Simulation summary

[r²SCAN-D4//ωB97X-D3(BJ)] gas-phase reaction Al(CH3)3 + SiF(OH)(OSiH3)2 → Al(OSiF(OSiH3)2)(CH3)2 + CH4, second reactant: a molecular model of a silanol beside a fluoride; surface modeled: silica (remark: not checked against measurements; the new group bends back onto the metal, which a surface may not allow): ΔH_rxn at 298 K = -185.8 kJ mol⁻¹
[r²SCAN+rVV10//rev-vdW-DF2] the reaction Al(CH3CH(CH2)CH3)(CH2CHCH2)* → Al(CH2CHCH2)* + CH3CH(CH2)CH3* on Al/Rh-terminated RhAl(110) (remark: the same calculation in rev-vdW-DF2 missed its lab check): energy barrier for the surface reaction from the adsorbed initial state = 0.83 eV
[HSE06] Al replacing Hf in amorphous HfO₂ between platinum (111) electrodes, 3.1 Å from the electrode's outer plane at interface 1, in the amorphous HfO2, at a site bonded to 6 O, 9.9×10¹³ per cm² (remark: one site in one model; run without spin; a hybrid's energy for a metal is a doubtful reference; not checked against measurements): E^f with the electron chemical potential at the electrode Fermi level, referred to elemental fcc Al and hcp Hf = 2.39 eV
[HSE06] rutile SnO₂ (P4₂/mnm), Ta substitutional on Sn, charge +1: minimum principal value of the onsite force-constant tensor Φ_ii of the tantalum atom = 22.1 eV/Å², middle eigenvalue of the on-site force-constant matrix of Ta = 26.8 eV/Å², Ta self-force constant along the stiffest principal axis = 35.7 eV/Å²
[scalar-relativistic r²SCAN] single gas-phase pair of neutral Be and Rh atoms, lowest electronic state found: E_HOMO at R = 0.4 Å = -3.52 eV, E_HOMO at R = 0.45 Å = -3.53 eV, E_HOMO at R = 0.5 Å = -3.55 eV, E_HOMO at R = 0.6 Å = -3.62 eV, E_HOMO at R = 0.7 Å = -3.65 eV, E_HOMO at R = 0.8 Å = -3.63 eV
[HSE06] tungsten phosphide WP₂ (C2/m), r2SCAN structure, axes b < c < a: ρλ product (constant mean free path, from the direction-averaged conductivity) = 38.5 ×10⁻¹⁶ Ω m²
[PBEsol] wurtzite polymorph of AlN, (0001) film at -2% biaxial strain, lowest unconstrained path found for polarization reversal in 48 formula units (remark: not checked against measurements): polarization reversal barrier = 104.1 meV per formula unit
[ωB97M-V//ωB97X-D3(BJ)] gas-phase dissociation Ti(NHMe)(OMe)3⁻ → Ti(OMe)3⁻ + NHMe (remark: not checked against measurements): ΔE of dissociation at 0 K = 3.44 eV
[HSE06 on r²SCAN+rVV10 geometries] stack of MoSe2, WSe2 and WSe2 (bottom to top) in AbA BcB CaC stacking, sites lettered from the bottom, anions in capitals, strained to a common lattice (remark: not checked against measurements): calculated band gap E_g = 1.49 eV
[r²SCAN+rVV10] otherwise clean (2×4)-reconstructed (001) surface of InP with mixed dimers, reaction AsH2C(CH3)3(g) + CH3* → AsHC(CH3)3* + CH4(g) (exchange with a surface group; the molecule's H atom bonds to the surface group's C atom, and the rest of the molecule stays on the surface) at a surface In atom, a neighbouring P bears H, 2.77 nm² cell (remark: not checked against measurements): adsorption energy before reaction, E(adsorbed) − E(separated) = -0.88 eV, reaction energy after desorption of the gaseous product, relative to the separated reactants = -1.27 eV, product-complex energy relative to the separated reactants (products adsorbed, not yet desorbed) = -1.41 eV, desorption energy of the volatile product = 0.14 eV
[LDA] Ge-alloyed polar Pca2₁ Hf₀.₅Zr₀.₅O₂ with Ge on 6.25% of cation sites, (111) film at -2% biaxial strain, one quasi-random Hf15Zr15Ge2O64 cell, single domain, axis 1 the long one and 3 along the polarization as counted from fluorite (remark: not checked against measurements): C11 = 397 GPa, C22 = 398 GPa, C33 = 384 GPa, C23 = 138 GPa, C13 = 134 GPa, C12 = 166 GPa
[optB86b-vdW on r²SCAN geometries] molybdenum silicide MoSi₂ (I4/mmm), Taᵢ migration (remark: not checked against measurements): migration energy in the (001) plane = 1.55 eV, upper bound on the migration barrier for three-dimensional diffusion = 3.29 eV, energy cost of the true interstitial over the most stable form, where it replaces a host atom on its site = 0.29 eV, migration barrier for purely interstitial diffusion, without occupying a host lattice site = 1.30 eV
[harmonic transition-state theory on RPBE//rev-vdW-DF2] reaction cyclo[CH2CH2CHCHCH]* → CpH* + H* on Sc/Si-terminated ScSi(010) (axes c < a < b) (remark: the barrier may be too low, as DFT didn't follow the whole path): log₁₀ of the forward rate constant k_f (s⁻¹) at 200 °C = 3.6, log₁₀ of the forward rate constant k_f (s⁻¹) at 300 °C = 5.2, log₁₀ of the forward rate constant k_f (s⁻¹) at 400 °C = 6.3, log10 k_b (s⁻¹ per site, unit coverages) at 300 °C = 7.0
[r²SCAN+rVV10] Pca2₁ ZrO₂ with Ce on 12.5% of cation sites, the dopants filling neighbouring cation planes one after another along b, stress-free, Zr28Ce4O64 cell: effective coordination of Ce atoms = 6.9, average bond length of Ce = 2.280 Å, effective coordination of Zr atoms = 6.7, average bond length of Zr = 2.149 Å, effective coordination of O atoms = 3.4, average bond length of O = 2.161 Å
[scalar-relativistic r²SCAN] an isolated pair of neutral S and Ga atoms, lowest electronic state found, classical scattering by the repulsive part of the potential, by centre-of-mass energy (remark: not checked against measurements): momentum transfer cross-section σ_mt at a collision energy of 100 eV = 3.20 Å², momentum transfer cross-section σ_mt at a collision energy of 300 eV = 1.88 Å², momentum transfer cross-section σ_mt at a collision energy of 1000 eV = 0.981 Å², momentum transfer cross-section σ_mt at a collision energy of 3000 eV = 0.464 Å²
[PBEsol on r²SCAN geometries] interstitial Mo atom in amorphous hydrogenated silicon carbonitride, a-SiCN:H, containing 39 at.% H, charge +1, Fermi level at mid-gap, mean over cells' lowest sites (remark: not checked against measurements; the glass is a bond-switching model; the glass settled further in some cells; this method may prefer other sites): solution energy with bulk molybdenum as the reference state = 3.59 eV, solution energy with a gas-phase Mo atom as reference = -3.53 eV
[PBE0-D3(BJ)//ωB97X-D3(BJ)] Co(O₂CH)₂(g) dissociating to Co(O₂CH)(g) and O₂CH(g) (remark: not checked against measurements): 0 K bond dissociation energy = 4.73 eV
[r2SCAN] gallium oxide Ga₂O₃ (C2/m), β-gallia-type structure, axes b < c < a, β = 104°, in tension along [101], other stresses relaxed: min. Ga-O distance at max. stress (neighbors defined at zero strain) = 1.84 Å, max. Ga-O interatomic distance at max. stress (zero-strain neighbor list) = 2.28 Å
[r²SCAN+rVV10//rev-vdW-DF2] NbH₂ on the Si-terminated (101̄2) surface of NbSi₂ (remark: the same calculation in rev-vdW-DF2 missed its lab check; the surface itself rearranges): reaction energy for formation from Nb(s) and H₂(g) = -0.74 eV
[r²SCAN-D4//ωB97X-D3(BJ)] gas-phase dissociation RuCp(CO) → Ru(CO) + Cp (remark: not checked against measurements): 0 K bond dissociation energy = 3.49 eV
[r2SCAN] palladium silicide Pd₂Si (P6̄2m), Pd interstitial (remark: not checked against measurements; the vibrations may not be converged with the k-points; the crystal distorts easily, so it may depend on the cell; may be far off, as the crystal is nearly unstable): effective attempt frequency from the Vineyard formula, within the basal plane = 0.36 THz
[r²SCAN+SOC + Boltzmann transport with a constant mean free path] La₇Ir₃ intermetallic (P6₃mc), r2SCAN structure (remark: the same calculation in r2SCAN missed its lab check): low-field ordinary Hall constant at 295 K for a field applied along the a direction (positive if hole-like) = 5.43 ×10⁻¹⁰ m³/C, R_H (ordinary, B → 0, B ∥ c, T = 295 K, negative if electron-like) = -4.84 ×10⁻¹⁰ m³/C, directionally averaged low-field Hall coefficient R_0 at T = 295 K = 2.01 ×10⁻¹⁰ m³/C
[r2SCAN] random fcc Cu₀.₇₅Ni₀.₂₅ alloy with an intrinsic stacking fault on (111), without segregation (remark: this method missed its lab check; a lower, probably false magnetic state was set aside): specific fault energy = 75.8 mJ/m²
[r²SCAN+rVV10] monoclinic (P21/c) HfO2 with Bi on 6.25% of the cation sites and compensating vacancies on 1.56% of the O sites, stress-free, one quasi-random Hf30Bi2O63 cell (remark: not checked against measurements): ⟨ε_∞⟩ = 4.70